ilmenite-type NiMnO3 (space group R-3)
functional: r2SCAN+U
bulk modulus: 206 GPa

Cu5CdSn2Te4Se4 (space group P-42m), (102) surface
functional: DFT-PBEsol
surface energy: 0.4 J/m²

V2Se (space group P4/nmm)
functional: r2SCAN+rVV10
energy of formation: -0.5 eV per atom

Sr7LaPt2 (space group Cmmm)
functional: DFT-r2SCAN
bulk modulus: 18 GPa